Computed values

| compound | space group | case | functional | remark | result | lab value |
|---|---|---|---|---|---|---|
| RbKCu4Cl4I2 | Pm | - | HSE | - | shortest center-to-vertex distance in the Cu coordination polyhedron 2.374 Å; largest Cu–ligand distance in the first coordination shell 2.758 Å | - |
| ordered Hg₀.₅Cd₀.₅S₀.₇₅Te₀.₂₅ | Cm | - | SevenNet-l3i5 (machine-learned potential) | - | Voigt–Reuss–Hill shear modulus 13.35 GPa; VRH-averaged elastic modulus E 36.53 GPa; Poisson's ratio (Hill) 0.368; aggregate compressional wave velocity V_P 3.236 km/s; transverse acoustic velocity v_T in polycrystalline form 1.480 km/s; Debye temperature from elastic constants 161.7 K | - |
| Al-Ni compound AlNi | C2/m | +1.5% biaxial strain in the (001) plane | r²SCAN | - | DOS within ~0.2 eV of E_F 0.401 states/eV per atom; strain energy 5.367 meV per atom; mean in-plane stress (negative in compression) 4.578 GPa | - |
| 14H-silicon carbide | - | - | DSH | - | computed smallest direct gap 4.216 eV | SiC (cubic, F-43m): smallest direct gap 6.0 eV (300 K) |
| kyanite (Al2SiO5) | P-1 | +3% uniaxial strain along [010] | PET-OMat-S (machine-learned potential) | - | strain energy 7.595 meV per atom; uniaxial stress (+ tensile, − compressive) 8.370 GPa | - |
| Ta₃PdSi₃ (tantalum palladium silicide) | C2/m | - | TM | doubtful: the average over energy may be far from the value at the Fermi level itself, and can even change the other way | DOS within ~0.4 eV of E_F 0.406 states/eV per atom | - |
| lithium tetraselenophosphate (Li₃PSe₄) | Pmn2₁ | -1.6% biaxial strain in the (010) plane | HSE | doubtful | hole effective mass (harmonic mean over directions) 1.204 mₑ | - |
| magnesium orthosilicate (Mg₂SiO₄) | P-3m1 | -2.4% biaxial strain in the (0001) plane | rigid-ion Morse (force field) | - | strain energy 8.698 meV per atom; mean in-plane stress (negative in compression) -5.702 GPa | - |